Calculated properties

ScAlCO (R-3m), start: r²SCAN, carriers: electrons; G0W0 from r2SCAN, with spin-orbit coupling where it matters, at 300 K; G0W0 electron density-of-states effective mass 2.40 m₀
ZnGeF₆ (zinc hexafluorogermanate) (No. 225), start: r²SCAN, carriers: electrons; G0W0 from r2SCAN, with spin-orbit coupling where it matters, at 300 K; G0W0 electron density-of-states effective mass 0.48 m₀
Bi3 K8 O24 Ta5 (No. 146); G0W0 from r2SCAN, with spin-orbit coupling where it matters, at 300 K; G0W0 electron density-of-states effective mass 1.12 m₀
spinel magnesium scandium sulfide; G0W0 from r2SCAN, with spin-orbit coupling where it matters, at 300 K; G0W0 electron density-of-states effective mass 0.54 m₀
S2 Sc1 Tl1 (No. 166); G0W0 from r2SCAN, with spin-orbit coupling where it matters, at 300 K; G0W0 electron density-of-states effective mass 1.66 m₀
K2 Nb1 O6 Ta1 (No. 160); G0W0 from r2SCAN, with spin-orbit coupling where it matters, at 300 K; G0W0 electron density-of-states effective mass 1.18 m₀
SrTa₂O₆ (strontium metatantalate) (No. 38); G0W0 from r2SCAN, with spin-orbit coupling where it matters, at 300 K; G0W0 electron density-of-states effective mass 1.69 m₀
O3 Pd1 Zn1 (No. 148); G0W0 from r2SCAN, with spin-orbit coupling where it matters, at 300 K; G0W0 electron density-of-states effective mass 5.00 m₀
In1 S3 Sb1 (No. 62), start: r²SCAN, carriers: electrons; G0W0 from r2SCAN, with spin-orbit coupling where it matters, at 300 K; G0W0 electron density-of-states effective mass 0.91 m₀
Pd2HfS6 (R-3m), start: r²SCAN, carriers: electrons; G0W0 from r2SCAN, with spin-orbit coupling where it matters, at 300 K; G0W0 electron density-of-states effective mass 2.15 m₀
V2O5 (P4/n); G0W0 from r2SCAN, with spin-orbit coupling where it matters, at 300 K; G0W0 electron density-of-states effective mass 3.30 m₀
Ge1 Hg2 Te4 (No. 82), start: r²SCAN, carriers: electrons; G0W0 from r2SCAN, with spin-orbit coupling where it matters, at 300 K; G0W0 electron density-of-states effective mass 0.08 m₀